Computed values

compound, symmetry, theory, calculated band gap Eg [eV]
GaPdNi3La, "P2/m, monoclinic", r2SCAN, 0.00
Cu2Mg2Ge, "C2/c, monoclinic", r2SCAN, 0.00
MnBr4, "C2/c, monoclinic", HSE06, 0.41
TlCeP2S7, P21/c, r²SCAN+rVV10, 0.97
W2InCuO8, "C2/c, monoclinic", HSE06, 1.69
CsBC2F8, P21/m, HSE06, 8.36
K2PbCr2O8, R-3m, GW (G0W0 from r²SCAN), 4.54
Na2MgMn2O6, R-3, HSE06, 3.85
Al2BaSiS6, "P1, triclinic", HSE06, 3.83
SrSi2O5, "Cmce, orthorhombic", HSE06, 6.23
NaP7, I41/acd, HSE06, 2.48
Sn4CuS8, "F-43m, cubic", r2SCAN, 0.00
KPuMo2O8, P-3m1, HSE06, 2.57
UCu2KBr8, "P-1, triclinic", HSE06, 0.14
CuY5S4, "C2/m, monoclinic", HSE06, 0.00
C8H20N2O2Sn, "Aea2, orthorhombic", HSE06, 4.61